Calculated properties

compound & space group & method & r2SCAN spin splitting at the valence band maximum [meV] & valence-band-edge Rashba constant calculated with r²SCAN [eV Å] & uniaxial share of the spin texture around the valence band maximum, calculated with r2SCAN [%] & overall single-axis fraction of the VBM spin texture (r2SCAN) [%] & CBM spin splitting (r2SCAN) [meV] \\
\hline
orthorhombic ZnSrSiTe4 & I222 & r2SCAN with spin-orbit coupling & 0.000 & 0.07 & 59 & 59 & 3 \\